* Pca2₁ HfO$_{2}$ with an uncompensated oxygen-vacancy concentration of 1.56% of the O sublattice, (111) film at 0% biaxial strain, Hf32O63 cell: DFT-PBEsol (remark: not checked against measurements) mean static permittivity (at fixed strain) 22.3, static permittivity normal to the film (at fixed strain) 22.5, mean optical permittivity 5.33, static permittivity along the long axis a (at fixed strain) 20.0, static permittivity along b (at fixed strain) 24.7, static permittivity along the polar axis c (at fixed strain) 22.2
* P21/c monoclinic phase of Hf$_{0.5}$Zr$_{0.5}$O$_{2}$ with B dopants at 12.5% of cation sites and charge-neutralizing O vacancies at 3.12% of sites, stress-free, one quasi-random Hf14Zr14B4O62 cell: DFT-HSE06 mean static permittivity (at fixed strain) 16.2, lowest principal static permittivity (at fixed strain) 14.3, middle principal static permittivity (at fixed strain) 16.5, highest principal static permittivity (at fixed strain) 17.9